Calculated properties

| Compound | Symmetry | Case | Method | Remark | Result |
|---|---|---|---|---|---|
| GaRhCaSr | - | (11-20) thin film, about 11 Å thick (on the ordered crystal's own axes) | GGA-PBEsol | - | density of states N(E) averaged over approximately E_F ± 0.2 eV 0.669 states/eV per atom |
| Al8Ir2W | Immm, orthorhombic | (001) slab, 5.5 Å film | GGA-PBEsol | - | density of states N(E) averaged over approximately E_F ± 0.2 eV 0.634 states/eV per atom |
| AuLaSrSTe2 | Cmcm, orthorhombic | (010) slab, 14.4 Å film | PBEsol+D3(BJ) | - | EA 2.68 eV |
| YBa2B2O6Cl | P21/m, monoclinic | neutral vacancy on the Ba sublattice (V_Ba) (15-fold site), 48-atom cell | HSE06 | - | calculated max. energy gap near E_F 4.713 eV; calculated energy gap between occupied and unoccupied states 0.119 eV; net spin magnetic moment per cell 2 μB; largest local magnetic moment (spin contribution) 0.364 μB |
| La6In2N | - | (111) film, about 12 Å thick (on the ordered crystal's own axes) | HSE06 | - | work function Φ 3.04 eV |
| Al2AgCo | I-4m2, tetragonal | (100) slab, 7.3 Å film | r2SCAN+rVV10 | - | work function Φ 4.35 eV |
| Rh3MgCa2 | - | (10-10) thin film, about 10 Å thick (on the ordered crystal's own axes), with La for the outermost Ca | HISS | - | work function Φ 2.73 eV |
| HfGe2 | P6222, hexagonal | (0001) slab, 11.6 Å film | r2SCAN+SOC | - | work function Φ 3.84 eV |
| KRbBrI | P4/mmm, tetragonal | neutral vacancy on the Br sublattice (V_Br), 32-atom cell, from the pure elements | GGA-PBEsol | - | formation energy E_f 4.03 eV |
| SrBiVO5 | P-1 | neutral O vacancy (site 4 of 5), 32-atom cell, from the pure elements | vdW-DF2 | doubtful: it includes the strain energy of another functional's geometry | formation energy E_f 4.76 eV |
| delafossite PdCoO2 | R-3m | Sc substituting for Co, 1 in 7 | HISS | - | density of states N(E) averaged over approximately E_F ± 0.4 eV 0.075 states/eV per atom |
| ZnMg2O3 | - | (001) thin film, about 13 Å thick ({100} on the underlying cubic axes), with Cd for the outermost Zn | LDA | - | ionization potential 3.51 eV |
| AlTi2C MAX phase | P63/mmc, hexagonal | - | GGA-PBEsol | - | density of states N(E) averaged over approximately E_F ± 0.4 eV 0.388 states/eV per atom |
| Ga3RhSc3Si2 | P31m, trigonal | Mg-for-Sc substitution (Mg_Sc), 1 in 9 | SOGGA | doubtful: it includes the strain energy of another functional's geometry | ΔE_sub 1.51 eV |
| wolframite-type TaGaO4 | P2/c, monoclinic | (001) slab, 5.0 Å film | GGA-PBEsol | - | EA 4.17 eV |
| NbMoC2 | P-62m | - | OFR2 | - | volume 10.9 A^3/atom |
| Y3Rh8Ga | Cm | neutral Y vacancy (next to 3 Ga, 12 Rh and 1 Y), 36-atom cell | HSEsol | - | density of states N(E) averaged over approximately E_F ± 0.4 eV 0.590 states/eV per atom |
| hexagonal VCsCl3 | P63/mmc, hexagonal | - | mBEEF | not the ground state | magnetic moment per atom 0.60 μB per atom |
| CoPt2Ni2 | R3m | (11-20) surface, 7.9 Å film | r²SCAN | - | work function Φ 4.66 eV |
| V2PtS6 | - | two-dimensional crystal | r²SCAN | - | work function Φ 5.66 eV |
| PtCoIr2 | P4mm, tetragonal | - | PET-OMat-S (machine-learned potential) | - | ΔE_f 0.01 eV per atom |
| Ba3SiI2 | Fddd, orthorhombic | (010) slab, 3.5 Å film | HISS | doubtful: it includes the strain energy of another functional's geometry | surface energy γ 0.32 J/m^2 |
| Pd4Hf3Mg | P4/mmm, tetragonal | neutral vacancy on the Hf sublattice (V_Hf) (site 1 of 3), 32-atom cell | r²SCAN | - | average displacement of first-nearest-neighbor atoms away from the defect site 0.264 Å; maximum atomic displacement in the host lattice 0.286 Å |
| Zr3HfCN3 | P4mm, tetragonal | (110) slab, 11.4 Å film | HSE06 | - | calculated VBM–CBM gap 0.00 eV |